First-principles data

Task: estimate the RPBE//rev-vdW-DF2 result for the elementary step CH₃C(O)CHC(O)O* + * → CH₃C(CH)O* + CO₂* on Cu(111).
Answer: activation energy from the adsorbed reactant 0.63 eV

Q: What does harmonic transition-state theory on RPBE//rev-vdW-DF2 give for the bond scission of adsorbed Ta(CH₃)₄Cl that gives Ta(CH₃)₃Cl* and CH₃* on the Al-terminated (110) surface of Al₃Ta (remark: the barrier may be too low, as DFT didn't follow the whole path)?
A: The 200 °C forward rate constant, log10(k/s⁻¹) is 13.0, the 300 °C forward rate constant, log10(k/s⁻¹) is 13.1, the 400 °C forward rate constant, log10(k/s⁻¹) is 13.1 and the log10 of the reverse rate constant in s⁻¹ at 300 °C, per site at unit coverages is 0.0.

Q: What does r²SCAN give for indium replacing silicon at the Shockley partial of 90° character in elemental silicon (space group Fd3̄m, No. 227) (Burgers vector 1/6⟨112⟩, line along ⟨110⟩, glide plane (111), core structure: glide set, with the double-period reconstruction, one defect per 15.4 Å of line) (remark: not checked against measurements)?
A: The charge transition level ε(0/-1) in the bulk, relative to the VBM is 0.07 eV.

Task: estimate the r²SCAN-D4/SMD//B3LYP-D4 with no outer waters result for the complexation of aqueous TaO(OH)₃(H₂O)₂ by C₃H₇NO₃ to form Ta(C₃H₆NO₃)(OH)₄ plus 2 H₂O (ligand, in any protonation state: L-serinate) (remark: not checked against measurements, and ωB97M-V/SMD's mean absolute error on binding constants is 8.1 log units).
Answer: decimal logarithm of the equilibrium constant K at 25 °C 7.7